DFT results

Calculations on a Ge dangling bond (backed by three Ge) near the interface of GeO2 on Ge(110) (0.7 Å into the Ge from interface 2) with TASK (remark: one site in one model; the same calculation in HSE06 failed its lab check on Si and SiC) yield a 0/-1 CTL with respect to the VBM of Ge of 0.07 eV.
With DFT-HSE06, we obtain for an O vacancy with added 2 H near the interface of HfO2 on Ge(001) (0.4 Å into the amorphous HfO2 from interface 1, the upper (001) face of Ge against HfO2) (remark: one site in one model; the passivant doesn't stay bonded at the defect; includes a wider rearrangement of the stack; this method missed its lab check) a +2/0 CTL with respect to the VBM of Ge of 0.58 eV.
With TASK, we obtain for an O vacancy near the Al2O3-on-Ge(001) interface after F addition to the defect (0.4 Å into amorphous Al2O3 from interface 1, the upper Ge(001) face against Al2O3) (remark: one site in one model; one charge is only metastable; includes a wider rearrangement of the stack; its depth differs with its charge; the same calculation in HSE06 missed its lab check) a -1/-2 CTL with respect to the VBM of Ge of 1.18 eV and a -1/-3 CTL with respect to the VBM of Ge of 0.96 eV.
With HISS, we obtain for interstitial H near the interface of pseudomorphic Ge on Si(001) (Δz = 7.3 Å into Ge from interface 1, 2 Ge bonded in the +1 state, 1 Ge in the -1 state) (remark: one site in one model; the same calculation in HSE06 missed its lab check) a +1/-1 CTL with respect to the VBM of Ge of 0.22 eV.